Calculated properties

r²SCAN+rVV10 gives the band of the Al-O stretch of OH bonded to two Al (mixed with the bend of OH bonded to two Al; 3 modes per cell) at the reacting site after the step O-H* + MoCl5 → O-MoCl4* + HCl on hydroxylated α-Al2O3(0001) surface with 15.3 bridging OH groups per nm² (1.4 nm² per periodic cell) (remark: such values missed their lab check in r2SCAN+rVV10; the product may have lower forms; less sure, as it couples to atoms that were held) an intensity-weighted ⟨ν̃_harm⟩ of 713 cm^-1.
rev-vdW-DF2 predicts that atomic H adsorbed on Ru(10-15) precovered with 2.2 tmm per nm² (1.35 nm² cell, tmm: trimethylenemethane) (remark: the layer rearranges into a lower form than its reference; the layer has a lower arrangement that the search missed; the search may have missed a lower arrangement of the layer) has a net charge of the adsorbed species by Bader analysis of -0.28 e, a ΔΦ_ads of 0.07 eV and a highest-frequency harmonic mode of the adsorbate of 1236 cm^-1.
HSE06 on r²SCAN+rVV10 geometries predicts that antipolar o-HfO2 (Pbca) with 3.12% of cation sites occupied by Ba and 3.12% by Mo (zero pressure, one Hf30BaMoO64 SQS) (remark: not checked against measurements) has a relative energy (polar Pca2_1 phase = 0) of -13.2 meV per formula unit.
r²SCAN on HSE06 geometries predicts that La-site Hf neighboring O-site F (HfLa–FO) in hexagonal La2O3 (P-3m1) (charge -1, spin 1/2, on the O site with 6 La at a mean 2.73 Å, about C1 symmetry, nucleus: La with 7 O at 2.32 to 2.79 Å, 6.68 Å from the atom with the most spin) (remark: the cell is far too small for this state; the isotropic part lacks core polarization) has an isotropic hyperfine constant a_iso of ¹³⁹La of 20.6 MHz and an anisotropic HF constant b of ¹³⁹La (defined by A∥ = a + 2b) of -0.35 MHz.